Calculated properties

crystal; space group; case; method; remark; top zone-centre optical mode [cm^-1]
Ti2VC3; Immm; -; GFN1-xTB (tight binding); without LO-TO splitting; 591
BAl2P2As; Imm2; -; PET-OMAD-S (machine-learned potential); without LO-TO splitting; 688
Ta2HfN3; P-6; -; MACE-MPA-0 (machine-learned potential); without LO-TO splitting; 510
Ta2O5; Cmmm; +3% uniaxial strain parallel to [100]; r²SCAN; without LO-TO splitting; 852